Calculated properties

* HfZr2TiO [P4/mmm]: r2SCAN shortest Ti–O distance 2.06 Å, shortest Zr–O distance 2.30 Å, shortest Hf–Zr distance 3.08 Å
* triclinic Ce1 Na1 P2 S6 [P-1]: r2SCAN magnetic moment per atom 0.10 Bohr magnetons per atom
* tetragonal Cu1 Rh2 V1 [P4/mmm]: r2SCAN V magnetic moment 0.48 Bohr magnetons, Rh magnetic moment -0.11 Bohr magnetons
* rhombohedral Mn2 Pd4 Sb1 Sn1 [R-3m]: r2SCAN shear modulus of elasticity 26.5 GPa, elastic modulus (E) 74.5 GPa, Poisson ratio (ν) 0.41, theoretical density 9.77 g/cm3, modulus of hydrostatic compression 132 GPa, universal anisotropy factor A_U 10
* tetragonal Ca1 Eu1 F8 Li2 [I-4]: r2SCAN calculated smallest direct band-gap energy E_g,dir 0.18 eV
* trigonal Cr1 O8 S2 Tl1 [P-3]: r²SCAN+U 6s orbital population per Tl atom (occupied states) 2.0, thallium 6s band centre (filled states only, valence band top at zero) -2.12 eV, 6p orbital population per Tl atom (occupied states) 0.4, thallium 6p band centre (filled states only, valence band top at zero) -3.84 eV, 3d orbital population per Cr atom (occupied states) 4.0, chromium 3d band centre (filled states only, valence band top at zero) -2.31 eV
* monoclinic Pt1 Se1 Te2 Y4 [P2/m]: r²SCAN+rVV10 reflectance dip wavelength 620 nm, dip reflectivity R_dip 25 %
* BaMg2PtAl [P4/mmm]: r2SCAN magnetisation μ_0M 0.083 T, electron spin polarisation at ε_F -4 %
* Sc2Pd9Sn [P4/mmm]: r2SCAN ε_2 at 0.5 eV excluding the intraband (Drude) term 53, ε_2 at 0.75 eV excluding the intraband (Drude) term 31, ε_2 at 1 eV excluding the intraband (Drude) term 22, ε_2 at 1.25 eV excluding the intraband (Drude) term 25, ε_2 at 1.5 eV excluding the intraband (Drude) term 27, ε_2 at 2 eV excluding the intraband (Drude) term 27
* FrCuBr2 [P42/m]: HSE06 calculated smallest direct band-gap energy E_g,dir 3.31 eV, calculated band gap with SOC 3.28 eV, calculated lowest direct bandgap including spin-orbit interaction 3.28 eV
* tetragonal Hf4 Rh3 Zn1 [I4/mmm]: r2SCAN ε_2 at 3 eV excluding the intraband (Drude) term 9.3, ε_2 at 5 eV excluding the intraband (Drude) term 14
* EuPt4Ag [F-43m]: r2SCAN density of states at the Fermi level with spin-orbit coupling 0.97 per eV per atom
* Lu2Mo4O15 [P21/c]: r2SCAN electron effective mass m_n* (density of states) 3.4 m_0, N_C (300 K) 1.6e+20 per cm³, splitting between the lowest and second-lowest conduction bands 0.03 eV, hole effective mass 15 m_0, effective hole mass for density of states calculations 16 m_0, hole effective density of states (Nv) at 300 K 1.7e+21 per cm³
* tetragonal Fe1 Ni1 Zn2 [P4/mmm]: r2SCAN real permittivity ε′ at 633 nm -1.5, imaginary permittivity ε″ at 633 nm 17
* tetragonal Ge3 Ni1 Sr1 [I4mm]: r2SCAN strontium electric field gradient (V_zz) 1.38 ×10²¹ V/m², EFG asymmetry parameter η at the Sr site 0.00, magnitude of the Sr quadrupole coupling constant 10.2 MHz, Sr NQR frequency ν_NQR (highest line) 1.69 MHz, nickel electric field gradient (V_zz) -2.10 ×10²¹ V/m², EFG asymmetry parameter η at the Ni site 0.00
* Mn2Pt8Zn [C2/m]: r2SCAN density of states at the Fermi level with spin-orbit coupling 0.68 per eV per atom, binding energy per atom relative to free atoms (SOC included) 4.87 eV/atom